NbAuAl [P-6m2], (11-20) surface, 13.1 Å film
functional: DFT-LDA
work function: 4.91 eV